Computed values

BaLaCuTeSe2 (space group Pnma) by r2SCAN+rVV10 -> m<sub>e</sub>* along b 0.42 m_e, electron effective mass along [100] 0.95 m_e, m<sub>e</sub>*[001] 1.6 m_e
MgSn<sub>2</sub>Te<sub>3</sub> (space group Fddd) by r2SCAN+rVV10 -> electron effective mass along [100] 0.17 m_e, m<sub>e</sub>*[001] 0.29 m_e, m<sub>e</sub>* along b 0.32 m_e
BaSrGeO<sub>4</sub> (space group P2<sub>1</sub>/m) by DFT-r2SCAN -> m<sub>e</sub>* along b 0.41 m_e, electron effective mass m* along a direction tilted 7° from the reciprocal axis a* 0.46 m_e, m<sub>e</sub>* at 7° from c 0.49 m_e
Ba<sub>2</sub>BrF<sub>3</sub> (space group P-3m1) by DFT-r2SCAN -> effective mass of electrons in the (001) plane 0.46 m_e, m<sub>e</sub>*[001] 0.59 m_e